Simulation summary

crystal, case, theory, remark, result
Mo(CO)₆ on H-precovered Mo(110) (11.4 H/nm²), 1.75 nm² surface supercell, rev-vdW-DF2, -, q_ads (Bader) -2.80 e; adsorbate-induced work function change 0.29 eV; wavenumber of the stiffest harmonic adsorbate mode 2025 cm⁻¹
"SiH2(NEt2)2 adsorbed on Si(100)-(2×1), with one F on each dimer atom", molecularly adsorbed at 0.42 per nm², r2SCAN+rVV10, -, adsorbate net charge from Bader analysis 0.11 e; E_vac(after adsorption) − E_vac(before adsorption) -0.37 eV
"atomic Cl adsorbed on hydroxylated α-Al2O3(0001), with 5.1 terminal OH and 5.1 bridging OH per nm²", surface coverage 0.73 /nm², r2SCAN+rVV10, -, adsorbate net charge from Bader analysis -0.28 e; E_vac(after adsorption) − E_vac(before adsorption) 0.05 eV; size of the Hirshfeld-partitioned spin moment on the adsorbed species 0.59 Bohr magnetons
CHCHCHCHCH adsorbed on the Ni(111) surface, -, rev-vdW-DF2, -, q_ads (Bader) -0.77 e; adsorption-induced work function change at a coverage of one adsorbate per 0.85 nm² -1.02 eV; wavenumber of the stiffest harmonic adsorbate mode 3042 cm⁻¹
atomic C on CO-precovered Ir(111) (3.9 CO/nm²), 1.03 nm² surface supercell, rev-vdW-DF2, -, q_ads (Bader) -0.47 e; adsorbate-induced work function change 0.03 eV; wavenumber of the stiffest harmonic adsorbate mode 587 cm⁻¹
PhSH adsorbed on bare W(110), molecularly adsorbed at 0.88 per nm², r2SCAN+rVV10, "at best metastable, as a reacted form is lower in r2SCAN+rVV10", adsorbate net charge from Bader analysis -1.49 e; work function shift upon adsorption -1.05 eV
CH₂C(C)CH₂ adsorbed on the Ru(0001) surface, -, rev-vdW-DF2, -, q_ads (Bader) -0.72 e; adsorption-induced work function change at a coverage of one adsorbate per 1.02 nm² -0.44 eV; wavenumber of the stiffest harmonic adsorbate mode 3100 cm⁻¹
CHCC adsorbed on Si-terminated ZrSi2(021) (axes c < a < b), -, rev-vdW-DF2, -, q_ads (Bader) -1.96 e; adsorption-induced work function change at a coverage of one adsorbate per 0.92 nm² -0.33 eV; wavenumber of the stiffest harmonic adsorbate mode 3029 cm⁻¹